Computed values

formula & symmetry & case & functional & remark & result \\
\hline
In$_{3}$Pd$_{2}$ & P$\bar{3}$m1, #164 & Y-for-Pd substitution ($\mathrm{Y_{Pd}}$), Y doping level: 8.33% & r²SCAN & - & density of states N(E) averaged over approximately E$_{F}$ ± 0.4 eV 0.312 states/eV per atom \\
In$_{2}$Rh$_{3}$Mg & P$\bar{3}$m1, #164 & Pb-for-In substitution ($\mathrm{Pb_{In}}$), on 1 of 12 sublattice sites & HSE06 & - & substitution energy E$_{sub}$ 0.75 eV \\
SnFe$_{3}$C & Pm$\bar{3}$m, #221 & Sb-for-Sn substitution ($\mathrm{Sb_{Sn}}$), on 1 of 8 sublattice sites & r²SCAN & - & density of states N(E) averaged over approximately E$_{F}$ ± 0.4 eV 0.776 states/eV per atom \\
IrFeRuSi (110) surface & F$\bar{4}$3m, #216 & film thickness 8.3 Å & PBEsol & - & surface energy σ 2.19 J/m2 \\
SrAg6Sn2 & P4/mmm & neutral Sn vacancy, 36-atom cell, from the pure elements & PET-OMAD-S (machine-learned potential) & - & ΔE$_{f}$ 1.20 eV \\
GaTl$_{2}$LiF$_{6}$ (11$\bar{2}$0) surface & P$\bar{3}$m1, #164 & film thickness 11.7 Å & r²SCAN & - & electron affinity 2.18 eV \\
RhCr (110) surface & P4/mmm, #123 & film thickness 7.4 Å & r2SCAN+rVV10 & - & electron work function 4.56 eV \\
TaKO$_{3}$ & R$\bar{3}$, #148 & neutral K vacancy defect ($\mathrm{Vac_{K}}$), 40-atom supercell, referenced to the pure elements & PBEsol & - & ΔE$_{f}$ 4.67 eV \\
Ti$_{6}$CN$_{2}$O$_{3}$ (100) surface & C2/m, #12 & film thickness 12.8 Å & HSE06 & - & density of states N(E) averaged over approximately E$_{F}$ ± 0.2 eV 0.355 states/eV per atom \\
Th2S3-type Ti$_{2}$O$_{3}$ & - & Hf-for-Ti substitution ($\mathrm{Hf_{Ti}}$) (site 2 of 2), on 1 of 16 sublattice sites & r²SCAN & - & lattice parameter a 7.857 angstrom; b lattice parameter 2.852 angstrom; length of lattice vector c 8.146 angstrom; mean distance between the dopant and its 7 nearest neighbours 2.133 angstrom; change in average atomic volume 1.415 % \\
SnAgYTe$_{3}$ (100) surface & P2$_{1}$/m, #11 & film thickness 8.5 Å & r²SCAN & - & electron affinity 3.66 eV \\
FeBaO$_{6}$I & P312, #149 & - & TASK & not the ground state & average electron effective mass 1.55 m₀ \\